[r2SCAN+rVV10] non-crystalline Al2O3 with 7.2 surface OH groups per square nanometer, WOCl4 adsorbed on a full inhibitor layer of aniline (bound by aniline + OH* → C6H6N* + H2O; 4.5 per nm²), less one molecule per cell,, 1.11 nm² periodic slab model (remark: one patch of a glass that a learned potential made; the slab has a lower form): closest O···H contact, O of the molecule to H of an inhibitor = 2.12 angstrom, nearest-neighbour distance from the molecule's Cl to surface Al = 2.59 angstrom, z(W, precursor) − z(top heavy atom, undisturbed layer) = -0.8 angstrom, sum of the Bader net atomic charges over the adsorbed molecule = -0.49 e
[r2SCAN+rVV10] W (110), bare, tris(tert-butoxy)(hydroxy)silane adsorbed on a full inhibitor layer of aniline (bound by aniline → C6H6N* + ½ H2; 2.7 per nm²), less one molecule per cell,, 1.48 nm² periodic slab model: closest O···H contact, O of the molecule to H of an inhibitor = 2.23 angstrom, z(Si, precursor) − z(top heavy atom, undisturbed layer) = 1.8 angstrom, sum of the Bader net atomic charges over the adsorbed molecule = -0.11 e
[r2SCAN+rVV10] bare Mo(110), MoO2Cl2 adsorbed on a full inhibitor layer of 1-octanethiol (bound by OctSH → C8H17S* + ½ H2; 5.9 per nm²), less one molecule per cell,, 1.54 nm² cell (remark: it binds more strongly between the inhibitors; the adsorbed precursor has a lower state, perhaps behind a barrier; the reference layer relaxed to a lower form): closest O···H contact, O of the molecule to H of an inhibitor = 2.48 angstrom, z(Mo, precursor) − z(top heavy atom, undisturbed layer) = 1.3 angstrom, sum of the Bader net atomic charges over the adsorbed molecule = -0.37 e
[r2SCAN+rVV10] pristine TiN(100), Mo(CO)6 adsorbed on a full inhibitor layer of butanoic acid (bound by nPrCOOH → C4H7O2* + ½ H2; 5.6 per nm²), 1.78 nm² periodic slab model: closest O···H contact, O of the molecule to H of an inhibitor = 2.53 angstrom, z(Mo, precursor) − z(top heavy atom, undisturbed layer) = 2.8 angstrom, sum of the Bader net atomic charges over the adsorbed molecule = -0.04 e